First-principles data

Crystal  Symmetry  System  Functional  Result
tetragonal AgRuSc<sub>2</sub>C  P4/mmm  B<sub>C</sub>, 1 out of 6  HSE06  density of states within about 0.4 eV of the Fermi level 0.451 states/eV per atom
rhombohedral GaCdSbSe  R3m  S<sub>Sb</sub>, 1 out of 13  HSE06  computed widest gap near the Fermi level 0.786 eV; computed gap between filled and empty levels 0.000 eV